Computed values

1. BaPd2O3 (I41/amd, no. 141): r2SCAN shifted to the HSE06 gap direct absorption onset at α = 1 μm⁻¹ 3.03 eV, calculated energy difference ΔE (absorption onset minus band gap) 0.27 eV, direct absorption onset at α = 10 μm⁻¹ 3.34 eV, coefficient of direct absorption for 589 nm light 0.00 per μm, ideal solar cell efficiency η (thickness L = 0.5 μm, direct absorption) 3.6 %